Simulation summary

Compound, Space group, Case, Functional, Computed band gap E_g [eV], measured
BaV₂CoO₈, "P3̄, no. 147", -, GGA-PBEsol, 0.00, -
Mg₂La₃Ag, "P4/mmm, no. 123", -, HSEsol, 0.00, -
CaNi₂Ga₂, "I4/mmm, no. 139", -, HSE, 0.00, -
NbRu3Co2Al4, P4mm, "(110) surface, 6.4 Å film", HSE, 0.00, -
Mg₃Zn₂Sn, "P4/mmm, no. 123", -, HSE, 0.00, -
Cu₄Sn₃Pb₅, "P4̄3m, no. 215", -, HSE, 0.00, -
InSiS3, -, sheet, HSE, 2.91, -
(001) MnRhP surface, "Pnma, no. 62", 14.0 Å thin film, HSE, 0.00, -
YAuCuSi2, I-4m2, -, HSEsol, 0.00, -
Sc₃Ru₂NiSn₃, -, "(10-10) film, thickness ≈ 13 Å, indices referred to the ordered cell, Ti substituted for the outermost Sc", r²SCAN, 0.00, -
LaPtBi, "P6₃mc, no. 186", -, GGA-PBEsol, 0.00, -
Zr₆Ru₅Pd, "Immm, no. 71", -, PBEsol+DMFT, 0.00, -
(112̄0) VMo₂C₂ surface, "R3̄m, no. 166", 10.3 Å thin film, HSE, 0.00, -
RuPtNi₂, "P4/mmm, no. 123", -, HSE, 0.00, -
Nb4AlC2As, P-6m2, -, HSE, 0.00, -
(100) LuScO₃ surface, "Pnma, no. 62", 11.3 Å thin film, HSE, 4.63, -
(112̄0) ZnSe surface, "R3m, no. 160", 6.0 Å thin film, HSE, 3.28, bulk ZnSe (F-43m): band gap 2.8 eV (bulk)
(0001) Li₂ZnSi surface, "P6₃/mmc, no. 194", 16.3 Å thin film, HSE, 0.00, -
(100) BaGa₂Ge₂ surface, "I4/mmm, no. 139", 17.8 Å thin film, HSE, 0.00, -
Y2Zr2O7, C2/m, "(010) surface, 4.7 Å film", HSE, 4.58, -
MgLaCuGa₂, "I4̄m2, no. 119", -, r²SCAN, 0.00, -
(001) Y₅Bi₄S surface, "I4/m, no. 87", 9.2 Å thin film, HSE03, 0.00, -
YRhPdIn, "F4̄3m, no. 216", -, HSE, 0.00, -
(112̄0) Ti₄SiC₂As surface, "P6̄m2, no. 187", 4.6 Å thin film, GGA-PBEsol, 0.00, -
(010) TiNbMo₄ surface, "Cmmm, no. 65", 14.3 Å thin film, SG4, 0.00, -
MoRh3Zn2, P4/mmm, "(101) surface, 5.4 Å film", LDA, 0.00, -
(010) monoclinic RhBi₂ surface, -, 6.8 Å thin film, HSE, 0.26, "bulk RhBi2 (phase not stated): band gap 0 eV (a metal, no gap)"
(100) SrPt₂GaAl surface, "I4̄m2, no. 119", 6.3 Å thin film, HSE, 0.00, -
(101̄1) Ta₁₂Cr surface, "R3̄m, no. 166", 4.6 Å thin film, r2SCAN+SOC, 0.00, -
(001) Ti₂NbGe₆ surface, "C222, no. 21", 20.2 Å thin film, vdW-DF2, 0.00, -
(100) BaMgBiH surface, "P4/nmm, no. 129", 4.7 Å thin film, HSE, 1.61, -
(100) MnPd₂Ga surface, "I4/mmm, no. 139", 7.9 Å thin film, GGA-PBEsol, 0.00, -